HISS run on V_O with added N near the a-SiO2/a-InGaZnO4 interface, distance from interface 1 into the amorphous InGaZnO4: 1.3 Å (remark: one site in one model; shallow levels aren't counted; the passivant doesn't stay bonded at the defect; includes a wider rearrangement of the stack; a more oxidized form may be more stable) finished: preferred charge state for a Fermi level at the valence band top of amorphous InGaZnO4 = 5 e